Task: estimate the scalar-relativistic LDA result for an isolated system of one neutral niobium atom and one neutral mercury atom (lowest state found, referenced to the free atoms) (remark: not checked against measurements).
Answer: interaction energy at a separation of 1.4 Å 47.53 eV, interaction energy at a separation of 1.5 Å 31.48 eV, interaction energy at a separation of 1.6 Å 20.76 eV, interaction energy at a separation of 1.8 Å 8.655 eV, interaction energy at a separation of 2 Å 3.087 eV and interaction energy at a separation of 2.2 Å 0.584 eV

Task: estimate the scalar-relativistic ωB97M-V result for an isolated system of one neutral boron atom and one neutral xenon atom (lowest state found, referenced to the free atoms) (remark: not checked against measurements).
Answer: interaction energy at a separation of 1.6 Å 6.866 eV, interaction energy at a separation of 1.8 Å 3.415 eV, interaction energy at a separation of 2 Å 1.777 eV, interaction energy at a separation of 2.2 Å 0.940 eV, interaction energy at a separation of 2.4 Å 0.486 eV and interaction energy at a separation of 2.6 Å 0.234 eV

Task: estimate the scalar-relativistic PBE0 result for an isolated pair of neutral Br and Y atoms (lowest electronic state found, relative to the separate atoms) (remark: not checked against measurements).
Answer: interaction energy at a separation of 0.7 Å 668.1 eV, interaction energy at a separation of 0.8 Å 415.4 eV, interaction energy at a separation of 0.9 Å 271.1 eV, interaction energy at a separation of 1 Å 181.0 eV, interaction energy at a separation of 1.1 Å 121.8 eV and interaction energy at a separation of 1.2 Å 82.62 eV

Q: What does scalar-relativistic PBE0 give for an isolated system of one neutral zinc atom and one neutral rhodium atom (lowest state found, referenced to the free atoms) (remark: not checked against measurements)?
A: The interaction energy at a separation of 1.3 Å is 35.12 eV, the interaction energy at a separation of 1.4 Å is 21.96 eV, the interaction energy at a separation of 1.5 Å is 13.58 eV, the interaction energy at a separation of 1.6 Å is 8.201 eV, the interaction energy at a separation of 1.8 Å is 2.293 eV and the interaction energy at a separation of 2 Å is -0.098 eV.

Q: What does scalar-relativistic LDA give for an isolated system of one neutral sodium atom and one neutral antimony atom (lowest state found, referenced to the free atoms) (remark: not checked against measurements)?
A: The interaction energy at a separation of 0.2 Å is 10051.6 eV, the interaction energy at a separation of 0.25 Å is 6184.5 eV, the interaction energy at a separation of 0.3 Å is 4092.9 eV, the interaction energy at a separation of 0.35 Å is 2852.9 eV, the interaction energy at a separation of 0.4 Å is 2031.7 eV and the interaction energy at a separation of 0.45 Å is 1463.4 eV.

Q: What does scalar-relativistic r²SCAN give for an isolated pair of neutral Ca and Y atoms (lowest electronic state found, relative to the separate atoms) (remark: not checked against measurements)?
A: The interaction energy at a separation of 0.25 Å is 8387.1 eV, the interaction energy at a separation of 0.3 Å is 5519.6 eV, the interaction energy at a separation of 0.35 Å is 3851.0 eV, the interaction energy at a separation of 0.4 Å is 2675.2 eV, the interaction energy at a separation of 0.45 Å is 1898.0 eV and the interaction energy at a separation of 0.5 Å is 1392.0 eV.

Q: What does scalar-relativistic r²SCAN give for an isolated system of one neutral chromium atom and one neutral tantalum atom (lowest state found, referenced to the free atoms) (remark: not checked against measurements; lacks spin-orbit coupling, which matters here)?
A: The interaction energy at a separation of 1 Å is 119.1 eV, the interaction energy at a separation of 1.1 Å is 68.88 eV, the interaction energy at a separation of 1.2 Å is 38.95 eV, the interaction energy at a separation of 1.3 Å is 20.99 eV, the interaction energy at a separation of 1.4 Å is 10.47 eV and the interaction energy at a separation of 1.5 Å is 4.609 eV.

Task: estimate the scalar-relativistic CCSD(T) result for an isolated pair of neutral Ca and Pb atoms (lowest electronic state found, relative to the separate atoms) (remark: not checked against measurements; lacks spin-orbit coupling, which matters here).
Answer: interaction energy at a separation of 1.6 Å 21.68 eV, interaction energy at a separation of 1.8 Å 10.92 eV, interaction energy at a separation of 2 Å 5.562 eV, interaction energy at a separation of 2.2 Å 2.514 eV, interaction energy at a separation of 2.4 Å 0.628 eV and interaction energy at a separation of 2.6 Å -0.357 eV